DFT results

At the DFT (r2SCAN) level, an O atom (neighbours Ga at 1.96 Å (which has 4 O), In at 2.12 Å (5 O), Zn at 2.16 Å (4 O), In at 2.23 Å (5 O); 2.07 Å from the defect) at an O vacancy holding one H (charge -1; as H on metal; the missing O was bonded to 1 In, 2 Ga and 1 Zn; nearest metals Ga at 1.8 Å, Ga at 2.1 Å, In at 2.3 Å, Zn at 2.4 Å and In at 3.7 Å) in amorphous InGaZnO4 (remark: not checked against measurements; a learned potential made the glass; metals trap two of the electrons, and in HSE06 such forms are almost never as stable as charge +1; without the cell's charged background, about 0.2 eV higher per unit of positive charge; with the core hole its sign may differ) shows an initial-state O 1s binding-energy shift (relative to its element's mean in the defect-free film) of 0.93 eV and an initial-state O 1s binding-energy shift (relative to the same atom without the defect) of 1.15 eV. At the DFT (r2SCAN) level, an O atom (bonded to 2 In and 1 Ga; 3.68 Å from the defect) at an O vacancy holding two H (charge 0; as two H on metals; the missing O was bonded to 2 In and 1 Ga; nearest metals Ga at 1.9 Å, In at 2.1 Å, In at 2.2 Å, Ga at 3.6 Å and In at 3.7 Å) in amorphous In-Ga oxide (In:Ga = 1:1) (remark: not checked against measurements; a learned potential made the glass; with the core hole its sign may differ) shows an initial-state O 1s binding-energy shift (relative to its element's mean in the defect-free film) of -0.26 eV and an initial-state O 1s binding-energy shift (relative to the same atom without the defect) of -0.15 eV. At the DFT (r2SCAN) level, an O atom (bonded to 2 In and 1 Ga; 2.71 Å from the defect) at an O vacancy holding two H (charge +2; as one H on metal and a hydroxyl; the missing O was bonded to 3 In; nearest metals In at 1.9 Å, In at 2.1 Å, In at 2.3 Å, In at 3.1 Å and Ga at 3.3 Å) in amorphous mixed oxide of indium, gallium and zinc in the atomic proportions 2:1:1 (remark: not checked against measurements; a learned potential made the glass; without the cell's charged background, about 0.2 eV higher per unit of positive charge; with the core hole its sign may differ) shows an initial-state O 1s binding-energy shift (relative to its element's mean in the defect-free film) of -0.33 eV and an initial-state O 1s binding-energy shift (relative to the same atom without the defect) of 0.09 eV. At the DFT (r2SCAN) level, an O atom (bonded to 1 In, 1 Ga and 2 Zn; 3.23 Å from the defect) at interstitial H (charge -1; as H on metal; nearest metals Zn at 1.7 Å, Zn at 1.9 Å, In at 2.2 Å, Zn at 2.7 Å and Ga at 3.5 Å) in amorphous mixed oxide of indium, gallium and zinc in the atomic proportions 1:1:2 (remark: not checked against measurements; a learned potential made the glass; usually not the lowest form at this charge; without the cell's charged background, about 0.2 eV higher per unit of positive charge; with the core hole its sign may differ) shows an initial-state O 1s binding-energy shift (relative to its element's mean in the defect-free film) of -0.07 eV and an initial-state O 1s binding-energy shift (relative to the same atom without the defect) of -0.20 eV.